compound	space group	case	method	result
SnSi4Ge5	I-4, #82	uniaxial strain ε = +1% along [001]	optB86b-vdW	theoretical band gap Eg 0.49 eV
A15 PtV3	Pm-3n, #223	ε = +3% along [001], all other strain components zero	PET-OMat-S (machine-learned potential)	strain-induced change in total energy 13.60 meV atom⁻¹; uniaxial stress σ (positive in tension) 10.17 GPa
ZnCdS2	P3m1, #156	biaxial ε∥ = -4.5%, (0001) plane	DFT-r2SCAN	theoretical Eg (direct) 1.541 eV
W3NbSe8	P-6m2, #187	-	PBE+D3(BJ)	formation enthalpy -0.63 eV per atom
In3Sc2YN6	Imm2, #44	-	DFT-r2SCAN	cell volume per atom 12.6 A^3/atom
Mo2Se3Te	Imm2, #44	-	PBE+D3(BJ)	cell volume per atom 20.9 A^3/atom
InGaAs2	P3m1	+1.5% biaxial strain in the (11-20) plane	PET-MAD-S 1.6 (machine-learned potential)	cell volume per atom 26.2 A^3/atom
TiZrPbSrO6	P4mm, #99	uniaxial strain ε = -1.5% along [001]	DFT-PBEsol	cell length a 4.005 Å; lattice constant c 8.166 Å; crystal density 6.717 g/cm³; average nearest-neighbor distance 2.086 Å; min. Ti–1NN distance 1.786 Å; distance from titanium to the furthest atom in its first coordination sphere 2.069 Å
TiHfSi2	Pmc21, #26	biaxial ε∥ = +2%, (001) plane	DFT (LDA)	density of states within about 0.2 eV of the Fermi energy 0.295 states/eV per atom
MoTiLi2O6	R3, #146	at the lattice parameters of Li2ZrMoO6	AM05	theoretical band gap Eg 3.04 eV
TaNbW2S8	Pm	-	WC	density of states within about 0.4 eV of the Fermi energy 0.532 states/eV per atom
ScAuCl4	C2/m, #12	-	DFT-HSE06	theoretical band gap Eg 2.38 eV